crystal, case, method, remark, result
gaseous InEt, name: ethylindium, PBE0-D3(BJ)//ωB97X-D3(BJ), not checked against measurements; more diffuse functions might bind the anion more, electron affinity (adiabatic) 0.28 eV; anion vertical detachment energy 0.27 eV
gaseous ZrPhCl2, name: dichloro(phenyl)zirconium, ωB97M-V//ωB97X-D3(BJ), not checked against measurements; a ground state's spin is unsure, electron affinity (adiabatic) 1.28 eV
gaseous CoMe, name: methylcobalt, r2SCAN-D4//ωB97X-D3(BJ), not checked against measurements; a ground state's spin is unsure, electron affinity (adiabatic) 0.67 eV; anion vertical detachment energy 0.75 eV
gaseous Ge(allyl)Cl2, name: (allyl)dichlorogermanium, ωB97M-V//ωB97X-D3(BJ), not checked against measurements, electron affinity (adiabatic) 3.08 eV
gaseous TiI2, name: titanium diiodide, B2GP-PLYP-D3(BJ)//ωB97X-D3(BJ), not checked against measurements; a ground state's spin is unsure, electron affinity (adiabatic) 1.57 eV
gaseous SeS, name: selenium monosulfide, ωB97M-V//ωB97X-D3(BJ), -, electron affinity (adiabatic) 1.84 eV
gaseous Ir(CO)(CNMe), name: carbonyl(methyl isocyanide)iridium, ωB97M-V//ωB97X-D3(BJ), "not checked against measurements; unsure, as CCSD(T) disagrees", electron affinity (adiabatic) 1.05 eV; anion vertical detachment energy 2.22 eV
gaseous PH2(SMe), name: (methanethiolato)phosphine, B2GP-PLYP-D3(BJ)//ωB97X-D3(BJ), not checked against measurements; the ion is at best metastable, electron affinity (adiabatic) -0.20 eV; anion vertical detachment energy 1.14 eV
gaseous Mn(EtCp)2, name: bis(ethylcyclopentadienyl)manganese, PBE0-D3(BJ)//ωB97X-D3(BJ), not checked against measurements; the double hybrid and the other functionals disagree; a ground state's spin is unsure, electron affinity (adiabatic) 0.44 eV
gaseous Ru(MeCp)(dmpd), "name: (2,4-dimethylpentadienyl)(methylcyclopentadienyl)ruthenium", r2SCAN-D4//ωB97X-D3(BJ), not checked against measurements; the ion is at best metastable, AEA with rearrangement upon electron attachment -0.41 eV; vertical electron detachment energy of the rearranged anion 1.15 eV
gaseous IrCp(CO)(PMe3), name: carbonyl(cyclopentadienyl)(trimethylphosphine)iridium, ωB97M-V//ωB97X-D3(BJ), not checked against measurements; the ion is at best metastable; a dipole-bound anion wouldn't show in this basis, electron affinity (adiabatic) -0.53 eV
gaseous RhCp(NMe3), name: (cyclopentadienyl)(trimethylamine)rhodium, r2SCAN-D4//ωB97X-D3(BJ), not checked against measurements; a ground state's spin is unsure; the ion is at best metastable; a dipole-bound anion wouldn't show in this basis, electron affinity (adiabatic) 0.08 eV
gaseous c-C4H2F6, "name: 1,1,2,2,3,3-hexafluorocyclobutane", ωB97M-V//ωB97X-D3(BJ), not checked against measurements; the ion is at best metastable, adiabatic EA with a considerably stretched optimized anion -0.30 eV; vertical photodetachment energy of the anion (markedly stretched structure) 2.69 eV
gaseous GeCpMe3, name: (cyclopentadienyl)trimethylgermane, r2SCAN-D4//ωB97X-D3(BJ), not checked against measurements; the ion is at best metastable, adiabatic electron affinity EA_ad (anion fragments into a weakly bound complex) -0.34 eV; E(neutral) − E(anion) at the optimised anion geometry (weakly bound fragments) 1.68 eV
gaseous AlMe2(CH2tBu), name: dimethyl(neopentyl)aluminium, B2GP-PLYP-D3(BJ)//ωB97X-D3(BJ), not checked against measurements; the ion is at best metastable, electron affinity (adiabatic) -0.04 eV; anion vertical detachment energy 0.73 eV
gaseous RhMe(CO)4, name: tetracarbonyl(methyl)rhodium, B2GP-PLYP-D3(BJ)//ωB97X-D3(BJ), not checked against measurements; the ion is at best metastable, electron affinity (adiabatic) 0.56 eV; anion vertical detachment energy 1.48 eV
gaseous Si(NH2)(OMe), name: amido(methoxo)silicon, PBE0-D3(BJ)//ωB97X-D3(BJ), not checked against measurements; more diffuse functions might bind the anion more; the ion is at best metastable, electron affinity (adiabatic) -0.39 eV; anion vertical detachment energy 0.39 eV
gaseous Hf(NMe2)(OiPr), name: (dimethylamido)(isopropoxo)hafnium, ωB97M-V//ωB97X-D3(BJ), not checked against measurements, electron affinity (adiabatic) 0.03 eV
gaseous BCl(OPh), name: chloro(phenoxo)boron, ωB97M-V//ωB97X-D3(BJ), not checked against measurements, electron affinity (adiabatic) 1.26 eV
gaseous PbH4, name: lead tetrahydride, r2SCAN-D4//ωB97X-D3(BJ), not checked against measurements; the ion is at best metastable, electron affinity (adiabatic) 0.15 eV; anion vertical detachment energy 1.46 eV
gaseous SiF3(OSiH3), name: trifluoro(siloxy)silane, PBE0-D3(BJ)//ωB97X-D3(BJ), not checked against measurements; the ion is at best metastable, electron affinity (adiabatic) -0.37 eV; anion vertical detachment energy 2.19 eV
gaseous C6H4Cl (SMILES Clc1[c]cccc1), -, ωB97M-V//ωB97X-D3(BJ), not checked against measurements, electron affinity (adiabatic) 1.78 eV
gaseous TiCpCl, name: chloro(cyclopentadienyl)titanium, CCSD(T)//ωB97X-D3(BJ), not checked against measurements; a ground state's spin is unsure, electron affinity (adiabatic) 0.55 eV; anion vertical detachment energy 0.59 eV
gaseous CF2CFCFCF, -, ωB97M-V//ωB97X-D3(BJ), not checked against measurements, electron affinity (adiabatic) 2.75 eV